SrAl2P2 (P63/mmc), Pb_Al center, 1 of 12 replaced by LDA (remark: doubtful: it includes the strain energy of another functional's geometry) → substitution energy 1.45 eV
HfCo5 (F-43m), Rh substituting for Co (16-fold site), 1 in 20 by LDA (remark: doubtful: it includes the strain energy of another functional's geometry) → substitution energy -0.67 eV
SrCa3Rh (R-3m), Zr_Ca center, 1 of 21 replaced by r2SCAN → substitution energy 0.41 eV
Sc2CdSe4 (I41/amd), Ca_Sc center, 1 of 8 replaced by MACE-MPA-0 (machine-learned potential) → substitution energy 0.58 eV
red lead (Pb3O4), As_O center (site 2 of 2), 1 of 16 replaced by PBEsol → substitution energy 3.84 eV
monoclinic LaTaO4 (P21/c), S substituting for O (site 4 of 4), 1 in 16 by PBEsol → substitution energy 3.54 eV
Cr3Si-type Nb3Si, Ta_Nb center, 1 of 24 replaced by SG4 → substitution energy 0.15 eV
Mg2Sc6O (Fm-3m), Ni_Mg center, 1 of 8 replaced by PBEsol → substitution energy 0.11 eV
Zn2Mo3O8 (P63mc), Mn substituting for Zn (6-fold site), 1 in 4 by PBEsol (remark: doubtful: this method may have relaxed the cell to another structure than the given one) → substitution energy 0.04 eV
beta1-Ni3Si, Ti_Si center, 1 of 8 replaced by r2SCAN → substitution energy 0.10 eV
Sc4As3Se (Cmmm), Te_Se center, 1 of 4 replaced by PBEsol → substitution energy 1.22 eV
YAg6Al4 (P-6m2), Au_Ag center (11-fold site), 1 of 18 replaced by PBEsol → substitution energy -0.67 eV